| compound | space group | case | method | remark | result |
|---|---|---|---|---|---|
| ZrGd3O | P-4m2 | -4.5% [001] uniaxial strain, lateral dimensions fixed | LDA+U | - | net magnetization 0.00 μ_B/atom |
| VNiCoSi3 | I212121 | - | HSE06 | doubtful | directionally averaged hole effective mass (harmonic mean) 0.411 m0 |
| Sc3TaO | Pm-3m | - | r²SCAN | - | bulk resistivity at room temperature 86.5 μΩ·cm |
| HgCd2STe2 | Cm | - | Stillinger-Weber (force field) | without LO-TO splitting | maximum zone-center phonon frequency (no LO-TO splitting) 348 cm^-1 |
| B2CS | I-42d | - | LDA | - | electron effective mass m* 0.36 m0 |
| NiAgNbTa | P4mm | - | GGA-PBEsol | - | elastic tensor component C44 71.99 GPa; free-carrier plasma energy averaged over all directions 3.567 eV; ab-plane unscreened plasma frequency 3.797 eV; bare c-axis plasma frequency ωp,c 3.055 eV; direction-averaged ρλ 13.66 10⁻¹⁶ Ω m²; ρ0λ within the basal plane 12.38 10⁻¹⁶ Ω m² |
| Mg5SSe4 | Immm | 6 GPa | GGA-PBEsol | - | V/N 18.2 Å³/atom |
| Zr4CN2 | I-4m2 | cell parameters taken from Nb4CN2 | GGA-PBEsol | - | phonon contribution to the basal-plane electrical resistivity at 300 K 35.47 μΩ·cm; phonon contribution to the c-axis resistivity at 300 K 37.73 μΩ·cm; total EPC strength λ 0.870; electron MFP at 300 K 2.974 nm |